Computed values

Calculations on the Si(OH)3-Ge(SiH3)3 SiGe cluster at the second transition state of aqueous HO2⁻ oxidation of its Si-Ge bond (3 further explicit waters, etchant at 1 mol/L, multistep oxidation; at this point: Si-Ge breaks) with ωB97M-V/SMD//B3LYP-D4 yield a Wiberg bond index (WBI) for the Si-Ge bond to the departing group of 0.28, an IAO net charge q(Si) of the central atom of 1.82 e and a leaving Ge atom charge (IAO) of -0.53 e. With ωB97M-V/SMD//B3LYP-D4, we obtain for the first intermediate in the aqueous cleavage of the Si-Ge bond of Si(GeH3)(OH)2-GeH3 (a cluster model of SiGe) by HF with HCl (3 further explicit waters, etchant at 1 mol/L, its parts already together, associative path; at this point: adduct) a Wiberg bond index (WBI) for the Si-Ge bond to the departing group of 0.91, an IAO net charge q(Si) of the central atom of 1.17 e, a leaving Ge atom charge (IAO) of 0.17 e and a Wiberg bond order (WBO) of the new silicon–fluorine bond of 0.49. Calculations on the first transition state for cleavage of the Si–Ge bond in the SiGe cluster model SiH3-GeH3 by NH2O⁻ in aqueous solution (3 further explicit waters, etchant at 1 mol/L, associative path; at this point: Si-O forms) with ωB97M-V/SMD//B3LYP-D4 yield a Wiberg bond index (WBI) for the Si-Ge bond to the departing group of 1, an IAO net charge q(Si) of the central atom of 0.43 e and a leaving Ge atom charge (IAO) of 0.21 e. With ωB97M-V/SMD//B3LYP-D4, we obtain for the first reaction intermediate in the H3O⁺-assisted hydrolytic scission of the Si–Ge linkage of Si(OH)3–GeH3 (modelling SiGe) in water (3 further explicit waters, etchant at 1 mol/L, associative path; at this point: adduct) a Wiberg bond index (WBI) for the Si-Ge bond to the departing group of 0.88, an IAO net charge q(Si) of the central atom of 1.55 e and a leaving Ge atom charge (IAO) of 0.14 e. Calculations on the second intermediate of Si-Ge bond cleavage by F⁻ in water, computed on the Si(GeH3)(SiH3)(OH)-GeH3 cluster model of SiGe (3 further explicit waters, etchant at 1 mol/L, associative path; at this point: with the bond broken and a new group on the center) with ωB97M-V/SMD//B3LYP-D4 yield a Wiberg bond index (WBI) for the Si-Ge bond to the departing group of 0.19, an IAO net charge q(Si) of the central atom of 1.09 e, a leaving Ge atom charge (IAO) of -0.30 e and a Wiberg bond order (WBO) of the new silicon–fluorine bond of 0.54. Calculations on the intermediate in the aqueous oxidation of the Si-Ge bond of Si(GeH3)(OH)2-GeH3 (a cluster model of SiGe) by HO2⁻ (no further explicit waters, etchant at 1 mol/L, multistep oxidation; at this point: adduct) with ωB97M-V/SMD//B3LYP-D4 yield a Wiberg bond index (WBI) for the Si-Ge bond to the departing group of 0.80, an IAO net charge q(Si) of the central atom of 1.30 e and a leaving Ge atom charge (IAO) of 0.09 e. With ωB97M-V/SMD//B3LYP-D4, we obtain for the transition state in the aqueous oxidation of the Si-Ge bond of SiH2(GeH3)-GeH3 (a cluster model of SiGe) by HOCl (3 further explicit waters, etchant at 1 mol/L, one-step oxidation; at this point: Si-O forms, Ge-O forms, Si-Ge breaks, O-Cl breaks and H transfer) a Wiberg bond index (WBI) for the Si-Ge bond to the departing group of 0.77, an IAO net charge q(Si) of the central atom of 0.52 e, a leaving Ge atom charge (IAO) of 0.18 e and a Si-O Wiberg bond order (forming bond) of 0.40. With ωB97M-V/SMD//B3LYP-D4, we obtain for the first transition state in the aqueous oxidation of the Si-Ge bond of SiH(GeH3)2-GeH3 (a cluster model of SiGe) by H2O2 with HF (3 further explicit waters, etchant at 1 mol/L, its parts already together, multistep oxidation; at this point: Si-O forms and 2 H transfers) a Wiberg bond index (WBI) for the Si-Ge bond to the departing group of 0.90, an IAO net charge q(Si) of the central atom of 0.50 e, a leaving Ge atom charge (IAO) of 0.19 e and a Si-O Wiberg bond order (forming bond) of 0.41. Calculations on the first transition state in the aqueous oxidation of the Si-Ge bond of Si(OH)3-GeH3 (a cluster model of SiGe) by H2O2 with HF (3 further explicit waters, etchant at 1 mol/L, its parts already together, multistep oxidation; at this point: Si-O forms and H transfer) with ωB97M-V/SMD//B3LYP-D4 yield a Wiberg bond index (WBI) for the Si-Ge bond to the departing group of 0.86, an IAO net charge q(Si) of the central atom of 1.54 e, a leaving Ge atom charge (IAO) of 0.13 e and a Si-O Wiberg bond order (forming bond) of 0.31. Calculations on the SiF3-Ge(SiH3)3 SiGe cluster at the second transition state of aqueous HO2⁻ oxidation of its Si-Ge bond (3 further explicit waters, etchant at 1 mol/L, multistep oxidation; at this point: Ge-O forms, Si-Ge breaks, O-O breaks and H transfer) with ωB97M-V/SMD//B3LYP-D4 yield a Wiberg bond index (WBI) for the Si-Ge bond to the departing group of 0.54, an IAO net charge q(Si) of the central atom of 1.84 e and a leaving Ge atom charge (IAO) of -0.33 e.